First-principles data

At the r2SCAN+U level, Sr8V6O19 [#5] shows a convex hull distance ΔE_hull of 6 meV per atom and a density ρ of 5.15 g/cm^3. According to r2SCAN, SrSbF7 [#2] has a convex hull distance ΔE_hull of 0.0 meV per atom, an energy of cohesion of 4.29 eV atom⁻¹, a density ρ of 4.24 g/cm^3 and a formation energy with SOC of -3.115 eV atom⁻¹. At the r2SCAN+U level, Ca2MgFe(CO3)4 [P-1] shows a convex hull distance ΔE_hull of 1 meV per atom and a density ρ of 3.08 g/cm^3. At the r2SCAN level, β-BaHf(PO4)2 shows a convex hull distance ΔE_hull of 8 meV per atom, an energy of cohesion of 6.25 eV atom⁻¹, a density ρ of 4.66 g/cm^3 and a formation energy with SOC of -3.094 eV atom⁻¹.